Simulation summary

At the PBEsol on HSE06 geometries level, Au on Ge's site in diamond-cubic Ge (Fd-3m) (at the measured lattice, charge -2, spin 1/2, about Cs symmetry) (remark: not a gapped ground state in this method; sensitive to the k-mesh) shows a net spin on all the Au atoms of 0.10 electrons and a net spin on all the Ge atoms of 0.90 electrons.
At the DFT-PBEsol level, the band of the Si-O stretch of O bonded to Hf and Si (mixed with the Hf-O stretch of O bonded to Hf and Si; one mode per cell) at the reacting site after the step O-HfCl3* + O → O-HfOCl2* + Cl (earlier: HfCl4 binds at O-H and loses Cl as HCl) on (101) surface of α-cristobalite SiO2 with 4.9 Q³ silanols/nm² (cell covering 1.6 square nanometres) (remark: not checked against measurements; the product may have lower forms) shows an infrared intensity (per cell, field normal to the surface) of 26 km/mol.
At the r²SCAN+rVV10 level, a polar Pca2_1 Hf0.5Zr0.5O2(001) slab between the Ti faces of two TiN(111) electrodes shorted together (8 cation planes thick, ordered alloy, rock-salt TiN strained to fit the film, abrupt single-domain model, polarization counted from cubic fluorite, with 1/2 O removed and 1/2 N added for each outermost cation at its top interface, polarized toward the top interface) (remark: not checked against measurements; the film became distorted at an interface) shows an out-of-plane electric field in the film (negative if it opposes the polarization) of -2.6 MV/cm.
At the TASK level, an O vacancy plus N close to the interface between orthorhombic-phase Hf0.5Zr0.5O2(100) and amorphous SiO2 (in orthorhombic Hf0.5Zr0.5O2, 0.3 Å from interface 1) (remark: one site in one model; shallow levels aren't counted; the passivant doesn't stay bonded at the defect; includes a wider rearrangement of the stack; a more oxidized form may be more stable; its depth differs with its charge) shows a stable charge with the Fermi level at the VBM of orthorhombic Hf0.5Zr0.5O2 of 5 e.
At the TASK level, In vacancy close to the In0.5Ga0.5As(110)/Al2O3 interface (depth 7.0 Å in In0.5Ga0.5As from interface 2, the lower (110) In0.5Ga0.5As face in contact with Al2O3, bonded to 4 As) (remark: one site in one model; shallow levels aren't counted; the defect moves or rebonds away from this site) shows a stable charge with the Fermi level at the VBM of In0.5Ga0.5As of 1 e and a stable charge with the Fermi level at the CBM of In0.5Ga0.5As of -3 e.
At the LAK on r²SCAN geometries level, an In atom (bonded to 6 O; 3.84 Å from the defect) at an O vacancy with one H 2.8 Å away (charge -1; as H on metal; the missing O was bonded to 2 In, 1 Ga and 1 Zn; the metals nearest to the vacant site are In at 1.5 Å, In at 2.1 Å, Zn at 2.2 Å, Ga at 2.2 Å and Ga at 3.4 Å) in amorphous In-Ga-Zn-O (In:Ga:Zn = 3:1:2) (remark: such values missed their lab check, which had only other elements; a learned potential made the glass; metals trap two of the electrons, and in HSE06 such forms are almost never as stable as charge +1) shows a quadrupole coupling C_Q of ¹¹⁵In of 198 MHz.
At the HSE06 ΔSCF level, an O atom (bonded to 3 Hf at 2.06 to 2.12 Å; 3.6 Å from the defect's centre; 2.0 Å into the amorphous HfO2 from the interface) at an O vacancy with added H (charge +1; at the interface) in a stack of amorphous HfO2 on amorphous SiO2 (remark: atoms' shifts narrowly missed their lab check; one small model of the interface) shows a core-level O 1s binding-energy shift (relative to the mean line inside the amorphous HfO2 without the defect) of 0.42 eV.
According to DFT-HSE06, an Ag interstitial (Ag_{i}) in B3 AlSb (remark: the guest may have taken a host atom's site) has a distance from the Ag atom to its nearest neighbour, Al (charge -1) of 2.53 Å.
According to r²SCAN on HSE06 geometries, Mg on Hf's site next to S on O's site in monoclinic HfO2 (P21/c) (charge -1, spin 1/2, on the O site with 3 Hf at a mean 2.08 Å, about C1 symmetry, nucleus: Hf with 7 O at 2.05 to 2.27 Å and 1 S at 2.88 Å, 2.88 Å from the atom with the most spin) (remark: this charge is never the stable one) has a net spin on the atom (in its Voronoi cell) of -0.007 electrons.
According to PBEsol on r²SCAN+rVV10 geometries, a free-standing (10-10) film of hexagonal La2O3, space group P-3m1, 4 cation layers thick (indexed using lattice parameters 3.9, 3.9 and 6.1 Å, 2×1 simulation cell, 2 H2O per 48 Å² added to each of the two surfaces) (remark: the same calculation in r2SCAN+rVV10 missed its lab check) has a surface energy (mean of both faces, relative to the crystal and free H2O at 0 K) of 0.02 J/m².
At the r²SCAN+rVV10//rev-vdW-DF2 level, the reaction Ti(N(CH3)2)3(Cp)* → Ti(cyclo[CCHCHCHCH])(N(CH3)2)3* + H* on N/Ti-terminated TiN(100) (remark: the same calculation in rev-vdW-DF2 missed its lab check) shows an activation barrier from the adsorbed reactant of 1.23 eV.
At the optB88-vdW//rev-vdW-DF2 level, the reaction Co(Me-amd)2(g) + 2 SiH3N(CH3)2(g) → CoSi2(s) + 2 CH3CHNCH3(g) + 2 CH3NCH2(g) + 2 HCN(g) + 5 H2(g) (Me-amd: N,N'-dimethylacetamidinate) (remark: this method missed its lab check, putting depositions too far uphill) shows an electronic reaction energy of 4.12 eV, a reaction free energy with each gas at 1 bar (200 °C) of -1.79 eV, a reaction free energy with each gas at 1 bar (300 °C) of -2.82 eV and a reaction free energy with each gas at 1 bar (400 °C) of -3.86 eV.